First-principles data

* a (100) superlattice of anatase TiO2 and SiO2, 3 and 1 cation planes in turn, stress-free, space group Pmma: r2SCAN+rVV10 (remark: not checked against measurements) fraction of O character at the top of the valence band 0.97, relative contribution of Ti orbitals to the CB edge 0.98
* rutile TiO2 with 4 Zn for Ti and 8 Sb for Ti in 12 formula units, lowest arrangement found, stress-free, space group P42/mnm: r2SCAN+rVV10 (remark: not checked against measurements) fraction of O character at the top of the valence band 0.72, fraction of Zn character at the top of the valence band 0.24, relative contribution of Sb orbitals to the CB edge 0.46, relative contribution of O orbitals to the CB edge 0.44, relative contribution of Zn orbitals to the CB edge 0.11
* TiO2 in the rutile structure with Ti partially replaced by Ga and Mo (2 and 1, respectively, in 16 formula units), lowest arrangement found, stress-free, space group Cm: r2SCAN+rVV10 (remark: not checked against measurements) fraction of O character at the top of the valence band 0.98
* perovskite-phase BaTiO3 with Sr occupying 1 of the Ba sites and Zr occupying 1 of the Ti sites in 8 formula units, one quasi-random cell, stress-free, space group R3m: r2SCAN+rVV10 (remark: not checked against measurements) fraction of O character at the top of the valence band 0.99, relative contribution of Ti orbitals to the CB edge 0.86, relative contribution of O orbitals to the CB edge 0.10
* perovskite (BaTiO3)_8 cell with La occupying 1 and Na occupying 1 of the Ba positions, lowest arrangement found, stress-free, space group Cm: r2SCAN+rVV10 (remark: not checked against measurements) fraction of O character at the top of the valence band 0.99, relative contribution of Ti orbitals to the CB edge 0.93, relative contribution of O orbitals to the CB edge 0.06
* perovskite (CaTiO3)_8 cell with La occupying 1 and Li occupying 1 of the Ca positions, lowest arrangement found, stress-free, space group Pm: r2SCAN+rVV10 (remark: not checked against measurements) fraction of O character at the top of the valence band 0.95, relative contribution of Ti orbitals to the CB edge 0.95
* GdScO3 in its perovskite form, (110) film at -2% biaxial strain, space group Pnma: r2SCAN+rVV10 (remark: not checked against measurements; 4f levels left out) fraction of O character at the top of the valence band 0.95, relative contribution of Sc orbitals to the CB edge 0.80, relative contribution of Gd orbitals to the CB edge 0.12, relative contribution of O orbitals to the CB edge 0.09
* perovskite KTaO3, (110) film at 0% biaxial strain, space group Pm-3m: r2SCAN+rVV10 (remark: not checked against measurements) fraction of O character at the top of the valence band 1, relative contribution of Ta orbitals to the CB edge 0.94